Si(100)-p(2×2) (clean, buckled dimers), surface Si atom (bonded to 3 Si, and to N of the adsorbate; 0.2 Å below the adsorbate-free surface's top heavy atom) beside reacted Ta(NtBu)(NEt2)3 (split into C12H29N3Ta (on Si) and C4H10N (on Si)), coverage 0.42 per nm² by r2SCAN+rVV10 (remark: other products may be lower) => shortest Si–Si bond length 2.37 angstrom, longest Si–Si bond 2.44 angstrom, bond length between surface Si and adsorbate N 1.73 angstrom